First-principles data

We ran RPBE at r²SCAN's lattice on the point defect N_{Al} in wurtzite AlN (charge state +2, C_3v symmetry) and found that its average N–N bond length over 4 bonds to the defect N is 1.567 Å.